DFT results

HSE06 gives Ca3Pt4Ga2 (C2/m) (remark: doubtful) a density of states within about 0.2 eV of the Fermi level of 0.372 states/eV per atom.
PBEsol predicts that GdPt2Si2 (P4/nmm) has a density of states within about 0.4 eV of the Fermi level of 0.548 states/eV per atom, a spin polarisation near the Fermi level of -17.79 % and a largest spin moment on one atom of 6.998 μB.
HSE06 predicts that monoclinic SrGaNbO5 (C2/c, no. 15) has a volume of 13.7 Å³ per atom.
PBEsol+DMFT gives NbCo5 (F-43m) a largest lasting moment of a d shell in the paramagnet of 1.255 μB and a largest instantaneous moment of a d shell of 1.748 μB.